DFT results

When WZr2Si2 (P4/mbm) is calculated with HSE06, the theoretical Eg is 0.00 eV.